First-principles data

With rVV10, we obtain for neutral H in an interstitial position (Hᵢ) in rhombohedral Sr₂SnI₆ (strontium tin iodide) [R3̄m] (supercell of 36 atoms) a M_tot per cell of 1 μ_B and a maximum local spin moment of 0.412 μ_B. Calculations on a neutral Al-on-Mn antisite in Mn2AgAl3 [P4/mmm] (24-atom cell, from the pure elements) with DFT (r2SCAN) yield a ΔE_f of 0.68 eV.